Simulation summary

crystal, symmetry, case, method, remark, result
"(110) facet of RuAl, Al/Ru-terminated, with adsorbed CH3", -, 1.01 nm² cell, rev-vdW-DF2, -, Φ(θ = 7.9 nm⁻²) 3.83 eV; Bader net charge per adsorbed species (mean) at 7.9/nm² -0.40 e; Φ(θ = 8.9 nm⁻²) 4.05 eV; Bader net charge per adsorbed species (mean) at 8.9/nm² -0.41 e; Φ(θ = 9.9 nm⁻²) 4.21 eV; Bader net charge per adsorbed species (mean) at 9.9/nm² -0.40 e
gaseous WOF, -, name: fluorooxotungsten, binary-encounter-Bethe (BEB) theory on G0W0 levels//ωB97X-D3(BJ), not checked against measurements, ionization rate constant Kiz for Maxwellian electrons at Te = 2 eV 2.3e-16 m³/s; ionization rate constant Kiz for Maxwellian electrons at Te = 3 eV 1.8e-15 m³/s; ionization rate constant Kiz for Maxwellian electrons at Te = 5 eV 1.1e-14 m³/s; ionization rate constant Kiz for Maxwellian electrons at Te = 10 eV 5.4e-14 m³/s
amorphous In-Ga mixed oxide with a molar In-to-Ga ratio of 1:2, -, "In atom (neighbours O at 2.11, 2.14, 2.20, 2.24 and 2.32 Å; H at 1.87 Å; nearest metal Ga at 3.02 Å; 1.87 Å from the defect) at an O vacancy with one H 2.5 Å away (charge 0; as H on metal; the missing O was bonded to 1 In and 3 Ga; the metals nearest to the vacant site are Ga at 1.8 Å, Ga at 2.0 Å, Ga at 2.3 Å, In at 2.6 Å and Ga at 3.2 Å)", LAK on r2SCAN geometries, a learned potential made the glass; this form is never the stable one in HSE06, site-projected s spin magnetisation (PAW sphere) -0.002 electrons; atomic p spin population (PAW sphere) -0.001 electrons; spin-up minus spin-down d occupation in the atom's PAW sphere 0.002 electrons
the Si vacancy on Mo/Si-terminated C11b MoSi2(103), -, ideal cut, r2SCAN, not checked against measurements; may include the magnetism of the slab's underside; uses lower magnetic states in which it wasn't relaxed; this ideal face wouldn't be stable in equilibrium, "Vineyard attempt frequency across [010] 99 THz; size of the imaginary frequency along the reaction coordinate at the transition state, jump across [010] 2.3 THz"
Al, Fm-3m, "Cr on Al's site at the 1/2⟨110⟩ 60° dislocation, Burgers vector 1/2⟨110⟩, line along ⟨110⟩, glide plane (111), one defect per 8.5 Å of line", PBEsol, -, "bulk value of the shortest Cr bond length 2.74 Å; net charge on the chromium atom from Löwdin population analysis, in the bulk 0.46 e; m_Hirshfeld(Cr) in the bulk 0.68 Bohr magnetons"
hexagonal lanthanum oxide, -, "Sr–N defect pair (SrLa–NO), charge +3, spin 1/2, on the O site with 4 La at a mean 2.39 Å, about C1 symmetry, nucleus: La with 6 O at 2.36 to 2.60 Å and 1 N at 2.68 Å, 2.68 Å from the atom with the most spin, mean of 2 alike", HSE06, -, Voronoi atomic spin population ρ 0.001 electrons; f-orbital spin population in the atom's PAW sphere 0.001 electrons
adsorbate-free Co (0001) facet, -, "C atom (bonded to 3 H and C; one of 3 alike) of intact adsorbed GaEt3, coverage 1.19 per nm²", r2SCAN ΔSCF on r2SCAN+rVV10 geometries, "its lab check passed, but had no case like this; at best metastable, as a reacted form is lower", "binding energy of the C 1s photoemission line (zero at the Fermi level, calibrated using one measured line) 284.19 eV"
zinc-blende phase of Al0.67Sc0.33N in which hafnium substitutes for 2.08% of the cations and carbon for 2.08% of the anions, -, "stress-free, one quasi-random Al31Sc16HfCN47 cell", r2SCAN, not checked against measurements, a-axis lattice parameter 4.554 Å
adsorbed Sn monomer at a type-B step (triangular microfacet) on Ru(0001), -, -, transition-state theory on PBEsol, "the same calculation in r2SCAN+rVV10 missed its lab check on barriers; only a scale, as the barrier is under 3 kT", per-path rate constant for adatom hopping on the terrace at 250 °C 8.3e+10 s⁻¹; per-path rate constant for adatom hopping on the terrace at 400 °C 1.6e+11 s⁻¹
ScAl, Pm-3m, "Cr dissolved, rich limits set by the pure elements or spontaneous vacancies, ignoring other compounds", RPBE on r2SCAN geometries, the same calculation in r2SCAN missed its lab check; this route is in doubt, "equilibrium activation energy Q for diffusion via Sc vacancies in the Sc-rich limit, measured from its lowest-energy site 3.44 eV; Sc-rich equilibrium activation enthalpy of diffusion via V_Al, with its most stable site as the zero of energy 2.88 eV; Al-rich equilibrium activation enthalpy of diffusion via V_Sc, with its most stable site as the zero of energy 1.49 eV; equilibrium activation energy Q for diffusion via Al vacancies in the Al-rich limit, measured from its lowest-energy site 4.39 eV"
m-phase HfO2 (P21/c) containing barium at 3.12% and tantalum at 6.25% of all cations, -, "stress-free, one quasi-random Hf29Ta2BaO64 cell", HSE06, not checked against measurements, ε∞ (mean) 4.32
clean Ge(111) 2×2 surface with Ge adatoms, -, "reaction GeH3Cl(g) → GeH3* + Cl* (dissociative adsorption; GeH3 goes to the Ge rest atom and Cl to the Ge adatom) at an adatom and the nearest rest atom (bare Ge and bare Ge), 1.66 nm² cell", transition-state theory on RPBE//r2SCAN+rVV10, r2SCAN+rVV10 missed its lab check on barriers, log10 of the reaction rate per free site in s⁻¹ from the gas at 1 Torr and 300 °C -2.9; log10 of the reaction rate per free site in s⁻¹ from the gas at 1 Torr and 400 °C -2.2; log10 of the reaction rate per free site in s⁻¹ from the gas at 1 Torr and 500 °C -1.7